DFT results

At the r2SCAN molecular dynamics level, the recoil ejection of Al from the surface of initially clean Al(110) with 8.9 O atoms added per nm² (outward normal kick of 15.51 eV, Al site with 2 Al-Al and 4 Al-O bonds to the surface, 0.49 Å down from the uppermost atom, 0.90 nm² surface cell at 0 K, one trajectory) shows a restoring force on Al at 5.2 fs of 4.58 eV/Å, a restoring force on Al at 10.76 fs of 3.07 eV/Å, a restoring force on Al at 15.73 fs of 5.04 eV/Å, a restoring force on Al at 22.37 fs of 3.52 eV/Å, a restoring force on Al at 29.88 fs of 3.02 eV/Å and a restoring force on Al at 36.9 fs of 2.60 eV/Å.